Compound & Space group & System & Theory & Result \\
\hline
orthorhombic Pt$_{2}$Al & Pnma & - & r2SCAN+rVV10 & spectrally averaged (700–1350 nm) volume-normalised absorption of a small nanosphere in water 4.2 μm² per μm³; spectrally averaged (400–700 nm) volume-normalised absorption of a small nanosphere in water 15.7 μm² per μm³ \\
CaCu4Al & Cmmm & - & r²SCAN & spectrally averaged (700–1350 nm) volume-normalised absorption of a small nanosphere in water 2.4 μm² per μm³; spectrally averaged (400–700 nm) volume-normalised absorption of a small nanosphere in water 33.5 μm² per μm³ \\
CaLuNi & Pmmn & - & r²SCAN & spectrally averaged (700–1350 nm) volume-normalised absorption of a small nanosphere in water 6.7 μm² per μm³; spectrally averaged (400–700 nm) volume-normalised absorption of a small nanosphere in water 30.6 μm² per μm³ \\
tetragonal YPt$_{2}$Al$_{2}$ & I4/mmm & - & r²SCAN & spectrally averaged (700–1350 nm) volume-normalised absorption of a small nanosphere in water 3.7 μm² per μm³; spectrally averaged (400–700 nm) volume-normalised absorption of a small nanosphere in water 30.3 μm² per μm³ \\
cubic Li$_{2}$NiSn & F$\bar{4}$3m & - & r²SCAN & spectrally averaged (700–1350 nm) volume-normalised absorption of a small nanosphere in water 5.9 μm² per μm³; spectrally averaged (400–700 nm) volume-normalised absorption of a small nanosphere in water 34.6 μm² per μm³ \\
orthorhombic BaNiIn$_{2}$ & Cmcm & - & r²SCAN & spectrally averaged (700–1350 nm) volume-normalised absorption of a small nanosphere in water 5.7 μm² per μm³; spectrally averaged (400–700 nm) volume-normalised absorption of a small nanosphere in water 26.6 μm² per μm³ \\
orthorhombic BaNiGe & Pnma & - & r²SCAN & spectrally averaged (700–1350 nm) volume-normalised absorption of a small nanosphere in water 8.0 μm² per μm³; spectrally averaged (400–700 nm) volume-normalised absorption of a small nanosphere in water 23.3 μm² per μm³ \\
Ti2NbAu & P42/mmc & wavelength: 633, thickness: 10 & r²SCAN & spectrally averaged (700–1350 nm) volume-normalised absorption of a small nanosphere in water 2.6 μm² per μm³; average interband ε$_{2}$ from 800 to 2500 nm 65.1 \\